## bare Ge(100), with buckled dimers (p(2×2)), recoil ejection of Ge from the surface, kick 25° from the outward normal at a random open azimuth to the Ge atom, which has 3 Ge-Ge bonds to the surface and is outermost, 1.28 nm² cell at 0 K
r2SCAN molecular dynamics results
remark: this method missed its lab check on differences between elements' cohesive energies
recoil energy threshold: 5.99 eV
ratio of threshold recoil energy to frozen-atom removal energy: 1.16

## Si₀.₅Ge₀.₅(100)-(2×1):H surface with one H bonded to each dimer atom, recoil ejection of SiH from the surface, SiH recoiling as a unit along the outward normal, bound to the surface by 3 Si–Ge bonds, its Si initially 1.47 Å below the uppermost atom, 1.22 nm² supercell at 0 K
r2SCAN molecular dynamics results
remark: not checked against measurements
recoil energy threshold: 8.15 eV
ratio of threshold recoil energy to frozen-atom removal energy: 1.25